Calculated properties

Ru replacing Hf (Ru_Hf) in monoclinic HfO2 [P2_1/c] (charge -1, spin 1/2, about C1 symmetry, nucleus: Hf with 7 O at 2.04 to 2.24 Å, 3.15 Å from the atom with the most spin) was studied in r2SCAN on HSE06 geometries (remark: hardly checked against measurements for such a metal; the isotropic part lacks core polarization), where its ¹⁷⁷Hf isotropic hyperfine parameter a_iso equals 18.6 MHz and its ¹⁷⁷Hf dipolar HFC A_dip (A∥ = A_iso + 2A_dip) equals 0.54 MHz.